Compound & Space group & System & Theory & Computed band gap E_g [eV] & observed \\
\hline
RbLi2BrCl2 & Immm, no. 71 & - & HSE06 hybrid DFT & 6.09 & - \\
CuMnGaS3 & P1 & spins up-up-down-down & HSE06 hybrid DFT & 1.78 & - \\
Mo3Ni5 & Pmm2, no. 25 & - & WC & 0.00 & - \\
K2CdGe & Cmcm, no. 63 & - & HSE06 hybrid DFT & 0.41 & - \\
WCo2 & C2/m & - & DFT (PBEsol) & 0.00 & - \\
LiGaS2 & Fdd2, no. 43 & - & HSE06 hybrid DFT & 4.16 & LiGaS2 (Pna21): band gap 4.15 eV \\
CrRu2Ni9 & P4/mmm, no. 123 & - & DFT (PBEsol) & 0.00 & - \\
ZnSnSb2 & I-42d & - & PBEsol+U & 0.00 & band gap 0.4 eV (chalcopyrite, 298 K) \\
Fe6InGaB & P-6 & no spin & HSE06 hybrid DFT & 0.00 & - \\
Hf4MnCu & P4/mmm, no. 123 & - & HSE06 hybrid DFT & 0.00 & - \\
NbSi3C2Ge2 & P-4m2 & - & r2SCAN meta-GGA & 0.00 & - \\
CdHg3BeSe5 & Imm2, no. 44 & - & r2SCAN meta-GGA & 0.18 & - \\
C12H8O4S4 & C2221, no. 20 & +2.4% biaxial strain in the (001) plane & sX-LDA & 1.99 & - \\
Ni6CuAgAl4 & I4/mmm, no. 139 & - & DFT (PBEsol) & 0.00 & - \\
Zn2HgS2Te & Imm2, no. 44 & - & HSE06 hybrid DFT & 1.04 & - \\
MgAl2Se4 & Ama2 & - & r2SCAN0 & 3.63 & - \\